Simulation summary

formula	space group	functional	absorption of a small sphere in water (400 to 700 nm) [μm²/μm³]	absorption of a small sphere in water (700 to 1350 nm) [μm²/μm³]
hexagonal Ba4SrIn5Sn	P-6m2, No. 187	r²SCAN	17	4.5
hexagonal CaPd6Sn	P-6m2, No. 187	r²SCAN	22	4.5
rhombohedral BaMg2Ag2Ga2	R-3m, No. 166	r²SCAN	21	6.0
monoclinic SrIrSn2	P21/m, No. 11	r²SCAN	23	8.5
Ti8C4N3	C2/m	r²SCAN	16	6.7
Hf5RuRh4	P4/mmm	r²SCAN	19	7.0
tetragonal Y2GaSi2	P4/mbm, No. 127	r²SCAN	12	5.2
Sr3Pt2Au	Cmmm	r²SCAN	22	7.7
orthorhombic CaLaAgSi3	Fmmm, No. 69	r²SCAN	12	7.1
orthorhombic ordered PtGa0.5Al1.5	Pmc21, No. 26	r²SCAN	14	6.5
Sc3OsC4	C2/m	r²SCAN	12	4.1
orthorhombic CaAgAuGa2	Imm2, No. 44	r²SCAN	20	5.9